Simulation summary

reaction Ru(CH2)Cp(CO)2* → RuCp(CO)2* + CH2* on Ru(0001) / r²SCAN+rVV10//rev-vdW-DF2 (remark: the same calculation in rev-vdW-DF2 missed its lab check) / activation energy (E$_a$) relative to the adsorbed reactant state 0.05 eV
the reaction Mo((CH3)3CN)2(N(CH3)2)2* → Mo(CH3C(CH2)(CH3)N)((CH3)3CN)(N(CH3)2)2* + H* on Mo(110) precovered with 9.1 H per nm², 1.75 nm² cell / RPBE//rev-vdW-DF2 (remark: the reactant is unbound in this method, so this means little) / activation energy (E$_a$) relative to the adsorbed reactant state 1.12 eV